{"formula": "willemite-II silicon nitride", "sg": "I-43d, no. 220", "case": "oxygen dopant on a nitrogen site, 1 of 16 replaced", "xc": "PBEsol", "remark": "doubtful", "total magnetization of the cell [μ_B]": 0.000, "max. atomic spin moment ms [μ_B]": 0.000}
{"formula": "monoclinic LiCuO", "sg": "C2/m, no. 12", "case": "neutral copper-site vacancy (5-fold site), 24 atoms per supercell", "xc": "PBE+U+D3(BJ)", "total magnetization of the cell [μ_B]": 1, "max. atomic spin moment ms [μ_B]": 0.221}
{"formula": "orthorhombic ordered W₀.₅Mo₀.₅Te₂", "sg": "Pmma, no. 51", "case": "neutral tellurium on the molybdenum site, 24 atoms per supercell", "xc": "rev-vdW-DF2", "remark": "doubtful", "total magnetization of the cell [μ_B]": 0.223, "max. atomic spin moment ms [μ_B]": 0.129}
{"formula": "orthorhombic SiO₂ (silicon dioxide)", "sg": "Pna2₁, no. 33", "case": "antimony dopant on a silicon site, x_Sb = 25%", "xc": "LDA", "total magnetization of the cell [μ_B]": 1, "max. atomic spin moment ms [μ_B]": 0.455}
{"formula": "matlockite-type BaFCl", "sg": "P4/nmm, no. 129", "case": "neutral chlorine-site vacancy, 24 atoms per supercell", "xc": "r2SCAN", "total magnetization of the cell [μ_B]": 1, "max. atomic spin moment ms [μ_B]": 0.018}
{"formula": "Bi2RuScO6", "sg": "R3", "case": "Sn substituting for Bi (site 1 of 2), 1 in 6", "xc": "PBEsol", "total magnetization of the cell [μ_B]": 3.995, "max. atomic spin moment ms [μ_B]": 1.030}
{"formula": "rhombohedral CrBr₃ (chromium(III) bromide)", "sg": "R-3, no. 148", "case": "neutral chromium-site vacancy, 32 atoms per supercell", "xc": "rev-vdW-DF2", "total magnetization of the cell [μ_B]": 18, "max. atomic spin moment ms [μ_B]": 2.868}
{"formula": "delafossite silver indium oxide", "case": "neutral silver on the indium site, 28 atoms per supercell", "xc": "PBE", "total magnetization of the cell [μ_B]": 2, "max. atomic spin moment ms [μ_B]": 0.628}
{"formula": "In2Ga2Se3Te", "case": "As substituting for Se (site 3 of 3) in a sheet, 8.33% As", "xc": "PBEsol", "remark": "doubtful", "total magnetization of the cell [μ_B]": 0.500, "max. atomic spin moment ms [μ_B]": 0.067}
{"formula": "rhombohedral ordered Ga₀.₅Al₁.₅O₃", "sg": "R-3, no. 148", "case": "lead dopant on a gallium site, 1 of 4 replaced", "xc": "PBE+D3", "total magnetization of the cell [μ_B]": 0.943, "max. atomic spin moment ms [μ_B]": 0.242}
{"formula": "alpha-calcium pentafluoroaluminate", "case": "lead dopant on an aluminum site, 1 of 4 replaced", "xc": "PBEsol", "total magnetization of the cell [μ_B]": 1, "max. atomic spin moment ms [μ_B]": 0.304}
{"formula": "perovskite RbVF₃", "case": "tin dopant on a vanadium site, 1 of 8 replaced", "xc": "PBE", "total magnetization of the cell [μ_B]": 3, "max. atomic spin moment ms [μ_B]": 3.024}
{"formula": "hexagonal BiTeCl (bismuth telluride chloride)", "sg": "P6₃mc, no. 186", "case": "neutral chlorine self-interstitial, biaxially strained by +1.6% in the (0001) plane (ordered-cell indices), supercell of 24 atoms", "xc": "PBEsol+D3", "remark": "doubtful", "total magnetization of the cell [μ_B]": 0.448, "max. atomic spin moment ms [μ_B]": 0.047}
{"formula": "monoclinic MgBe₃O₄", "sg": "Cm, no. 8", "case": "neutral beryllium-site vacancy (site 1 of 3), 32 atoms per supercell", "xc": "LDA", "total magnetization of the cell [μ_B]": 2, "max. atomic spin moment ms [μ_B]": 0.312}
{"formula": "perovskite KMgF3", "sg": "Pm-3m", "case": "neutral K vacancy, 40-atom cell", "xc": "r2SCAN", "total magnetization of the cell [μ_B]": 0.987, "max. atomic spin moment ms [μ_B]": 0.041}
{"formula": "Pb2SSe", "sg": "R-3m", "case": "P substituting for S, 25% P", "xc": "r2SCAN", "remark": "doubtful", "total magnetization of the cell [μ_B]": 0.231, "max. atomic spin moment ms [μ_B]": 0.033}
{"formula": "cubic MnRh₂O₄", "sg": "Fd-3m, no. 227", "case": "neutral manganese-site vacancy, 28 atoms per supercell", "xc": "r2SCAN", "remark": "doubtful", "total magnetization of the cell [μ_B]": 6.901}
{"formula": "cubic Lu₂CdS₄", "sg": "Fd-3m, no. 227", "case": "neutral lutetium-site vacancy, 28 atoms per supercell", "xc": "PBEsol", "remark": "doubtful: the moment doesn't fit the electron count, so bands are partly filled on this k-mesh", "total magnetization of the cell [μ_B]": 2.15, "max. atomic spin moment ms [μ_B]": 0.422}
{"formula": "hexagonal K₃P (potassium phosphide)", "sg": "P6₃/mmc, no. 194", "case": "neutral potassium-site vacancy (11-fold site), 24 atoms per supercell", "xc": "LDA", "remark": "doubtful", "total magnetization of the cell [μ_B]": 1}
{"formula": "trigonal ordered Ga₃Al₆P₁.₅As₆.₅Si", "sg": "P31m, no. 157", "case": "intermediate defect pair", "xc": "LDA", "remark": "doubtful: the moment doesn't fit the electron count, so bands are partly filled on this k-mesh", "total magnetization of the cell [μ_B]": 0.691, "max. atomic spin moment ms [μ_B]": 0.038}
{"formula": "orthorhombic CaCeZr₂O₇", "sg": "Imma, no. 74", "case": "lanthanum dopant on a zirconium site (site 2 of 2), 1 of 8 replaced", "xc": "PBEsol", "total magnetization of the cell [μ_B]": 1.002, "max. atomic spin moment ms [μ_B]": 0.323}
{"formula": "trigonal TiSiC₂", "sg": "P3m1, no. 156", "case": "tantalum dopant on a titanium site (site 1 of 2), 1 of 8 replaced", "xc": "PBEsol", "remark": "doubtful", "total magnetization of the cell [μ_B]": 0.063, "max. atomic spin moment ms [μ_B]": 0.006}
{"formula": "triclinic ordered Si₀.₅Ge₀.₅", "sg": "P1, no. 1", "case": "neutral silicon-site vacancy (site 4 of 4), 32 atoms per supercell", "xc": "r2SCAN", "remark": "doubtful: the moment doesn't fit the electron count, so bands are partly filled on this k-mesh", "total magnetization of the cell [μ_B]": 0.870, "max. atomic spin moment ms [μ_B]": 0.182}
{"formula": "trigonal ordered MoS₁.₅Se₀.₅", "sg": "P3m1, no. 156", "case": "fluorine dopant on a sulfur site (site 2 of 3), 1 of 12 replaced", "xc": "PBE", "total magnetization of the cell [μ_B]": 0.994, "max. atomic spin moment ms [μ_B]": 0.268}
{"formula": "2H-aluminium phosphide", "case": "silicon dopant on a phosphorus site, 1 of 18 replaced", "xc": "rSCAN", "remark": "doubtful: the moment doesn't fit the electron count, so bands are partly filled on this k-mesh", "total magnetization of the cell [μ_B]": 0.778, "max. atomic spin moment ms [μ_B]": 0.115}
{"formula": "tetragonal Pb₂TiRuO₆", "sg": "I4/m, no. 87", "case": "fluorine dopant on an oxygen site (site 1 of 2), x_F = 8.33%", "xc": "HSEsol", "total magnetization of the cell [μ_B]": 3, "max. atomic spin moment ms [μ_B]": 1.077}
{"formula": "perovskite potassium nickel trifluoride", "case": "iron dopant on a nickel site, 1 of 6 replaced", "xc": "PBE", "remark": "doubtful: the moment doesn't fit the electron count, so bands are partly filled on this k-mesh", "total magnetization of the cell [μ_B]": 2.305, "max. atomic spin moment ms [μ_B]": 3.654}
{"formula": "antifluorite lithium selenide", "sg": "Fm-3m, no. 225", "case": "arsenic dopant on a selenium site, 1 of 16 replaced", "xc": "r2SCAN", "total magnetization of the cell [μ_B]": 0.999, "max. atomic spin moment ms [μ_B]": 0.286}
{"formula": "orthorhombic WO₃ (tungsten(VI) oxide)", "sg": "Pmmn, no. 59", "case": "tantalum dopant on a tungsten site, biaxial ε∥ = -1% on (100), doping level 1/8", "xc": "r2SCAN", "remark": "doubtful", "total magnetization of the cell [μ_B]": 0.942}
{"formula": "rhombohedral ordered In₁.₅Ga₀.₅O₃", "sg": "R3, no. 146", "case": "tungsten dopant on an indium site (site 3 of 3), 1 of 12 replaced", "xc": "LDA", "remark": "doubtful: the moment doesn't fit the electron count, so bands are partly filled on this k-mesh", "total magnetization of the cell [μ_B]": 1.88, "max. atomic spin moment ms [μ_B]": 1.403}
{"formula": "tetragonal CdF₂ (cadmium(II) fluoride)", "sg": "I4/mmm, no. 139", "case": "oxygen dopant on a fluorine site, 2.5% O doping, -1.2% biaxial strain in the (001) plane", "xc": "PBEsol", "total magnetization of the cell [μ_B]": 1, "max. atomic spin moment ms [μ_B]": 0.649}
{"formula": "monoclinic ordered Sn₀.₅GeSi₁.₅N₄", "sg": "Pm, no. 6", "case": "bismuth dopant on a germanium site (site 1 of 2), 1 of 4 replaced", "xc": "PBEsol", "remark": "doubtful", "total magnetization of the cell [μ_B]": 0.124, "max. atomic spin moment ms [μ_B]": 0.027}